First-principles data

## WIrO6 in P4/mmm, tetragonal, ε_[001] = -2.4%, uniaxial
PET-OMat-S (machine-learned potential) results
E_strain: 15.72 meV/atom
uniaxial stress (tension positive): -15.20 GPa

## SnBr4 in P21/c, +2.25% shear strain between [010] and [001]
PET-MAD-S 1.6+D3(BJ) (machine-learned potential) results
E_strain: 0.273 meV/atom
shear stress: 0.111 GPa